Q: What does PBE0-D3(BJ)//ωB97X-D3(BJ) give for the gas-phase dissociative ionization e⁻ + InCl2(StBu) → InCl2⁺ + StBu + 2 e⁻ (remark: not checked against measurements)?
A: The thermochemical threshold energy at 0 K is 10.99 eV.

Q: What does HSE06 hybrid DFT give for a substitutional indium impurity at the aluminum site (In_Al) in α-Al2O3 (charge -1, spin 1/2, about C3 symmetry, nucleus: Al with 6 O at 1.82 to 1.99 Å, 3.74 Å from the atom with the most spin, mean of 3 alike) (remark: this charge is never the stable one; the isotropic part lacks core polarization)?
A: The principal ²⁷Al hyperfine value (smallest in size) is 5.39 MHz, the principal ²⁷Al hyperfine value (middle in size) is 5.69 MHz and the principal ²⁷Al hyperfine value (largest in size) is 6.21 MHz.

Q: What does optB88-vdW//r²SCAN+rVV10 give for the reaction [C2H2N3]* + HfCl4 → Cl* + [C2H2N3]HfCl3* at a full inhibitor layer of 1,2,4-triazole (bound by triazole → C2H2N3* + ½ H2; 5.4 per nm²) on clean Cu(111) (1.48 nm² cell) (remark: not checked against measurements; the top may be a constrained point on the way into the layer)?
A: The transition-state energy (relative to the separated reactants) is -0.51 eV.

Q: What does ωB97M-V/SMD//B3LYP-D4 give for the aqueous cleavage of the Si-N bond of SiF3-N(SiH3)2 (a cluster model of silicon nitride) by water (helped by NH4⁺) (3 further explicit waters, etchant at 1 mol/L, associative path) (remark: this method missed its lab check)?
A: The Gibbs energy of the reactant complex relative to the separated reactants (25 °C) is 30.5 kJ/mol, the Gibbs energy of the first transition state relative to the separated reactants (Si-O forms, 25 °C) is 39.3 kJ/mol, the Gibbs energy of the first intermediate relative to the separated reactants (adduct, 25 °C) is 16.5 kJ/mol, the Gibbs energy of the second intermediate relative to the separated reactants (adduct, 25 °C) is 13.1 kJ/mol, the Gibbs energy of the third transition state relative to the separated reactants (H transfer, 25 °C) is 39.9 kJ/mol and the Gibbs energy of the third intermediate relative to the separated reactants (adduct, 25 °C) is 14.7 kJ/mol.